DFT (r2SCAN) run on monoclinic LiMg(CN2)(N3) [No. 11] finished: volume = 10.9 Å³ per atom